Computed values

Formula  Method  d(C_ads–Ru_surf), shortest [Å]  d(O_ads–Ru_surf), shortest [Å]  max. C-H bond length (adsorbate) [Å]  max. C-C bond length (adsorbate) [Å]  Length of the C–O bond in the adsorbed state [Å]
CH2CHCH2O adsorbed on Ru(0001)  rev-vdW-DF2  2.13  2.10  1.14  1.52  1.44